According to RPBE on rescaled r²SCAN geometries, cleavage along a (111) plane doped with Cd at Ir sites in iridium (Fm-3m, No. 225) (Cd coverage 3.91 atoms nm⁻² or 1 per 4 primitive 1×1 cells, no net cell charge, cleavage through a 2.22 Å interlayer gap) (remark: not checked against measurements) has a change in the rigid work of separation per Cd atom (from the pure crystal's) of -0.78 eV, a peak traction (in rigid separation, estimated at r2SCAN's peak opening) of 32.2 GPa and a relative change in the peak traction (from the pure crystal's, estimated at r2SCAN's peak opening) of -13.8 %.